Calculated properties

Crystal, Symmetry, System, Method, Result
WMnNi2, I4/mmm, "(100) surface, 3.5 Å film", DFT (r2SCAN), net magnetic moment μ 0.9 Bohr magnetons per atom
VCo2Si3, R3m, -, DFT (PBEsol), lowest zone-center optical phonon frequency (negative if imaginary) 169.1 cm^-1
ZrTi₂SnS₈, P2/m, -, rVV10, density of states within about 0.4 eV of the Fermi energy 0.164 states/eV per atom
Ir₅Pt, Cmmm, "(010) face, 5.8 Å slab", DFT (PBEsol), surface energy 3.4 J/m²